DFT results

1. BiCu2Sn4 (R-3m): SevenNet-0 (machine-learned potential) elastic constant C44 14.73 GPa, Poisson's ratio (Hill average) 0.406, longitudinal speed of sound in a polycrystal 2.890 km/s, transverse speed of sound in a polycrystal 1.150 km/s, elastic Debye temperature 132.6 K